HSE06 gives the Mg-N pair (Mg_Hf–N_O) in monoclinic hafnium oxide (P2₁/c) (charge +2, spin 1/2, on the O site with 3 Hf at a mean 2.08 Å, about C1 symmetry, nucleus: O with 1 N at 1.36 Å and 2 Hf at 2.15 to 2.26 Å, 1.36 Å from the atom with the most spin) a Fermi contact hyperfine coupling a_iso of ¹⁷O of -11.8 MHz, an anisotropic ¹⁷O hyperfine coupling constant b (A∥ = a + 2b) of -23.7 MHz, an oxygen-17 quadrupole coupling constant (QCC) of -11.8 MHz, an asymmetry parameter of the electric-field-gradient (EFG) tensor of 0.54, a net spin within the atom's Voronoi cell of 0.130 electrons and a s contribution to the site's PAW-sphere spin magnetisation of 0.002 electrons. PBEsol ΔSCF on r²SCAN+rVV10 geometries predicts that a C atom (in C3H7O; bonded to 3 H and C; one of 2 alike) of reacted iPrOH (split into C3H7O (on Si) and H (on O)) on dehydrated a-SiO₂ (strained, exposed Si sites, 1.4 free OH nm⁻²) (coverage 0.69 per nm²) (remark: not checked against measurements; one small patch, and a learned potential made the glass; the surface is metastable, as it has a lower form; other products may be lower) has a core-level C 1s binding-energy shift (relative to C bonded to 3 H and C in gaseous iPrOH) of -0.38 eV. r2SCAN gives an O atom (bonded to 1 In and 2 Ga; 3.05 Å from the defect) at interstitial H (charge +1; as a hydroxyl; nearest metals Ga at 2.3 Å, Zn at 2.5 Å, Zn at 2.7 Å, In at 2.8 Å and In at 3.5 Å) in non-crystalline InGaZnO₄ formed by cooling at 270 kelvin per picosecond (remark: such values missed their lab check; a learned potential made the glass; includes a lasting rearrangement of the glass) a ¹⁷O C_Q of 5.56 MHz and an EFG tensor asymmetry of 0.12. vdW-DF2 predicts that HI on Ru(0001) with one hcp-hollow O per four surface Ru atoms in a (2×2) arrangement (coverage 0.99 per nm², reacted: split into I (on Ru) and H (on Ru), 1 I-H bond opened) (remark: not checked against measurements; other products may be lower) has an adsorption energy of the reacted state relative to the gas-phase molecule (negative if exothermic) of -1.46 eV. RPBE//r²SCAN+rVV10 predicts that dimethylbis(methylcyclopentadienyl)hafnium adsorbed on bare (110) face of tungsten (1.13 nm² cell) (remark: not checked against measurements; crowded by its periodic images; the adsorbed molecule has a nearly broken bond) has an E_ads of the molecule (negative = bound) of 0.65 eV. transition-state theory on HSE06-D3(BJ)//r²SCAN+rVV10 gives the etch step (*Si)2(*SiF)SiF + HF(g) → (*Si)2SiF2 + *SiHF (HF breaking the Si-Si dimer bond; doped with As; As in place of a subsurface Si, two bonds from the site) on (2×1)-reconstructed Si(100) surface with each dimer atom capped by a single F (1.18 nm² cell) (remark: r2SCAN+rVV10 missed its lab check on barriers; a state is metallic, and so sensitive to the k-mesh; for very heavy doping, and the dopant's effect is uncertain by about 0.1 eV; its electronic state is in doubt) a log10 of the elementary-step rate per free surface site in s⁻¹ from the gas at p = 1 Torr and T = 25 °C of -18.7, a log10 of the elementary-step rate per free surface site in s⁻¹ from the gas at p = 1 Torr and T = 250 °C of -9.3, a log10 of the elementary-step rate per free surface site in s⁻¹ from the gas at p = 1 Torr and T = 600 °C of -4.2, a log10 k (k in s⁻¹, reaction from the adsorbed state, 25 °C) of -14.0, a log10 k (k in s⁻¹, reaction from the adsorbed state, 250 °C) of -2.7 and a log10 k (k in s⁻¹, reaction from the adsorbed state, 600 °C) of 3.4. harmonic transition-state theory on rev-vdW-DF2 predicts that the reaction CH2CCH* → CH2C* + CH* on Si/Ti-terminated C54-TiSi2(131) (axes a < b < c) (remark: this method missed its lab check on barriers; a much lower path may exist) has a log10 of the forward rate coefficient in s⁻¹ at 200 °C of 1.7, a log10 of the forward rate coefficient in s⁻¹ at 300 °C of 3.7, a log10 of the forward rate coefficient in s⁻¹ at 400 °C of 5.2 and a log10 of the site-normalized backward rate constant in s⁻¹ at unit coverages, 300 °C of 4.0. transition-state theory on r²SCAN+rVV10 gives the reaction TaCl5 → TaCl4* + Cl* at a full inhibitor layer of aniline (bound by aniline → C6H6N* + ½ H2; 2.6 per nm²) on bare (110) face of molybdenum (1.54 nm² cell, gas at 10 Pa) (remark: not checked against measurements; an unconfirmed saddle; the inhibitors move aside, over an unknown barrier; the product can fall back, so it assumes a further step that takes 1 s; with estimated vibrations) a lg(r_net / s⁻¹) per site, competing pathways excluded, T = 250 °C of -12.2, a lg(r_net / s⁻¹) per site, competing pathways excluded, T = 400 °C of -12.6 and a lg(r_net / s⁻¹) per site, competing pathways excluded, T = 550 °C of -12.8. RPBE at r²SCAN's lattice gives interstitial H in CuAu-I ordered InGaAs2 (P-4m2) (In and Ga in alternate (001) planes (the real alloy is mostly random), charge +1, Cs symmetry, local vibrational mode: the highest of 3, mainly a stretch of As-H) (remark: rough, as the stretch pulls hard on its neighbours) an ω_harm (64-site cell, 1 k-point) of 1970 cm-1. r2SCAN predicts that a missing Si atom (v_Si) in Si₂N₂O (disilicon dinitride oxide) (Cmc2₁) (net spin 1 μB at charge -3 and 0 μB at charge -4) (remark: an unsure charge correction; such values missed their lab check) has a 0 K emission peak width (FWHM) for capture of a CBM electron by the -3 charge state of 0.59 eV and a luminescence band width at 0 K for capture of a hole by the defect with charge -4 of 0.53 eV. harmonic transition-state theory on optB88-vdW//rev-vdW-DF2 gives the elementary step N₂H₄* + * → NH₂NH* + H* on Cu(111) (remark: the same calculation in rev-vdW-DF2 missed its lab check on barriers) a log10 of the forward rate coefficient in s⁻¹ at 200 °C of 0.0, a log10 of the forward rate coefficient in s⁻¹ at 300 °C of 2.1, a log10 of the forward rate coefficient in s⁻¹ at 400 °C of 3.6, a log10 of the site-normalized backward rate constant in s⁻¹ at unit coverages, 300 °C of 3.7 and a reactive sticking coefficient at 300 °C (log10) of -6.9. RPBE//rev-vdW-DF2 predicts that the reaction SiI2* → SiI* + I* on Si-terminated MnP-type RhSi(011) (axes b < a < c) has an Ea from the adsorbed reactant of 0.17 eV and a transition-state level on the energy profile, with the gas-phase reactant as zero of -1.77 eV. HSE06-D3(BJ)//r²SCAN+rVV10 gives the etch step NF3(g) → F (on 1 Al) + NF2 (on 1 O) (NF3 breaking its N-F bond) on clean (0001)-oriented α-Al₂O₃ slab (1.37 nm² cell) (remark: not checked against measurements; a lower path may exist) an Ea from the adsorbed state of 0.40 eV, a transition state energy with respect to the separated reactants of -0.16 eV, a reverse activation energy of 1.69 eV and an overall activation energy, taken as the largest climb from any state to a later one of 0.45 eV.